Calculated properties

With HSE06, we obtain for N_O near the a-Al2O3/a-InGa3Zn2O8 interface (0.7 Å from interface 1 in a-Al2O3, coordinated by 3 Al) (remark: one site in one model; a metastable level; includes a wider rearrangement of the stack; not converged with the cell's size; this method missed its lab check; includes rebonding) a vertical level above valence band of amorphous InGa3Zn2O8 (charge +2 to +1) of 3.03 eV, a relaxation energy after the vertical transition (charge +2 to +1) of 1.98 eV and a mass-weighted displacement ΔQ between the charge states (+2/+1) of 4.7 amu^½ Å.